interstitial O near the a-Al2O3/a-SiO2 interface, in amorphous SiO2, 0.7 Å from interface 2, coordinated by 1 Al and 1 Si in charge state +1 and by 1 Al and 1 Si in charge state -2 by DFT-HSE06 (remark: one site in one model; the defect moves or rebonds away from this site; its depth differs with its charge; this method missed its lab check; includes rebonding) → energy of the vertical -1 → -2 charge transition level measured from the valence band edge of amorphous Al2O3 4.24 eV, relaxation energy after the vertical transition from charge -1 to -2 2.12 eV, energy of the vertical -2 → -1 charge transition level measured from the valence band edge of amorphous Al2O3 0.54 eV, relaxation energy after the vertical transition from charge -2 to -1 1.59 eV, configuration-coordinate difference ΔQ between the -1 and -2 charge states 4.0 amu^½ Å